Calculated properties

gaseous V(iPr)4 by PBE0-D3(BJ) -> μ 0.00 D, E_HOMO -5.95 eV, computed HOMO/LUMO gap, ΔE_H-L 4.38 eV, zero-point vibrational energy 962.5 kJ/mol, standard-state entropy at 298 K 631 J/(mol K), harmonic frequency of the strongest IR band 3007 1/cm
gaseous MoCl(OMe), name: chloro(methoxo)molybdenum by ωB97M-V without VV10//ωB97X-D3(BJ) -> dipole moment μ 2.98 D
gaseous CClBr2I, name: dibromochloroiodomethane by ωB97M-V without VV10//ωB97X-D3(BJ) -> dipole moment μ 0.40 D
gaseous BH2Et, name: ethylborane by ωB97M-V without VV10//ωB97X-D3(BJ) -> dipole moment μ 0.66 D
gaseous MoO2H2, name: dihydridodioxomolybdenum by ωB97M-V without VV10//ωB97X-D3(BJ) -> dipole moment μ 2.30 D
gaseous SeBr, name: selenium monobromide by ωB97M-V without VV10//ωB97X-D3(BJ) -> dipole moment μ 0.38 D
gaseous TaF5(C2H4), name: (ethylene)pentafluorotantalum by ωB97M-V without VV10//ωB97X-D3(BJ) -> dipole moment μ 2.86 D
gaseous Mo(CO)2(PH3), name: dicarbonyl(phosphine)molybdenum by ωB97M-V without VV10//ωB97X-D3(BJ) -> dipole moment μ 5.85 D
gaseous GaI2 by PBE0-D3(BJ) -> μ 1.19 D, E_HOMO -6.55 eV, computed HOMO/LUMO gap, ΔE_H-L 2.44 eV, zero-point vibrational energy 2.9 kJ/mol, standard-state entropy at 298 K 339 J/(mol K), harmonic frequency of the strongest IR band 253 1/cm
free pair of neutral strontium and tin atoms, most stable electronic state found, plus sign indicates excess positive charge on the Sn side by scalar-relativistic r2SCAN -> electric dipole moment μ(r = 0.3 Å) -1.75 D, electric dipole moment μ(r = 0.35 Å) -3.40 D, electric dipole moment μ(r = 0.4 Å) -0.77 D, electric dipole moment μ(r = 0.45 Å) 0.21 D, electric dipole moment μ(r = 0.5 Å) -1.87 D, electric dipole moment μ(r = 0.6 Å) -3.83 D
gaseous VO2(OH), name: hydroxodioxovanadium by ωB97M-V without VV10//ωB97X-D3(BJ) -> dipole moment μ 3.18 D
gaseous Mg(NCO)2, name: bis(isocyanato)magnesium by ωB97M-V without VV10//ωB97X-D3(BJ) -> dipole moment μ 0.00 D